Crystal & System & Functional & Remark & Result \\
\hline
amorphous Ga-Zn oxide (Ga:Zn = 1:2) & Ga atom (bonded to 4 O; 3.77 Å from the defect) at an O vacancy (charge 0; the missing O was bonded to 1 Ga and 3 Zn; nearest metals Zn at 1.5 Å, Ga at 1.7 Å, Zn at 2.2 Å, Zn at 2.2 Å and Zn at 3.3 Å) & r2SCAN & such values missed their lab check; a learned potential made the glass & quadrupole coupling C_Q of ⁷¹Ga 17.1 MHz; field-gradient asymmetry η 0.86 \\
a-InGaZnO (In:Ga:Zn = 1:4:1) & Ga atom (bonded to 5 O at 1.89 to 2.06 Å), quenched sample no. 3, free of defects & LAK on r2SCAN geometries & such values missed their lab check; a learned potential made the glass; the sign means little, as η is near 1 & quadrupole coupling C_Q of ⁷¹Ga -12.6 MHz \\
amorphous Ga-Zn mixed oxide with a molar Ga-to-Zn ratio of 2:1 & Ga atom (bonded to 4 O; 3.97 Å from the defect) at an O vacancy with two H 3.4 and 5.8 Å away (charge +2; as one H on metal and a hydroxyl; the missing O was bonded to 2 Ga and 1 Zn; the metals nearest to the vacant site are Ga at 1.7 Å, Ga at 2.0 Å, Zn at 2.2 Å, Ga at 3.3 Å and Zn at 3.4 Å) & LAK on r2SCAN geometries & such values missed their lab check; a learned potential made the glass; includes a lasting rearrangement of the glass & quadrupole coupling C_Q of ⁷¹Ga 17.7 MHz \\
amorphous Ga-Zn oxide (Ga:Zn = 1:1) & Ga atom (bonded to 4 O at 1.83 to 1.92 Å), defect-free, quenched sample 4 & r2SCAN with semicore states & such values missed their lab check; a learned potential made the glass & quadrupole coupling C_Q of ⁷¹Ga 14.2 MHz \\
a-InGaZnO (In:Ga:Zn = 3:2:1) & Ga atom (bonded to 4 O; 3.58 Å from the defect) at interstitial H (charge +1; as a hydroxyl; nearest metals Zn at 2.4 Å, In at 2.6 Å, Zn at 2.8 Å, Ga at 3.2 Å and Ga at 3.4 Å) & r2SCAN & such values missed their lab check; a learned potential made the glass & quadrupole coupling C_Q of ⁷¹Ga 21.9 MHz; field-gradient asymmetry η 0.31 \\
amorphous Ga-Zn oxide (Ga:Zn = 5:1) & Ga atom (bonded to 5 O; 3.51 Å from the defect) at an O vacancy (charge 0; the missing O was bonded to 3 Ga; nearest metals Ga at 1.5 Å, Ga at 1.6 Å, Ga at 2.3 Å, Ga at 3.4 Å and Ga at 3.4 Å) & HSE06 on r2SCAN geometries & such values missed their lab check; a learned potential made the glass & quadrupole coupling C_Q of ⁷¹Ga 13.3 MHz \\
amorphous In-Ga mixed oxide with a molar In-to-Ga ratio of 1:2 & Ga atom (bonded to 5 O; 3.97 Å from the defect) at an O vacancy (charge +2; the missing O was bonded to 3 Ga; nearest metals Ga at 1.8 Å, Ga at 2.1 Å, Ga at 2.8 Å, In at 3.1 Å and Ga at 3.5 Å) & LAK on r2SCAN geometries & such values missed their lab check; a learned potential made the glass & quadrupole coupling C_Q of ⁷¹Ga -24.5 MHz \\
a-InGaZnO (In:Ga:Zn = 2:3:1) & Ga atom (bonded to 4 O; 3.58 Å from the defect) at an O vacancy (charge 0; the missing O was bonded to 2 In and 2 Ga; nearest metals Ga at 1.7 Å, In at 1.9 Å, Ga at 2.6 Å, In at 2.7 Å and Ga at 3.6 Å) & LAK on r2SCAN geometries & such values missed their lab check; a learned potential made the glass & quadrupole coupling C_Q of ⁷¹Ga 8.6 MHz \\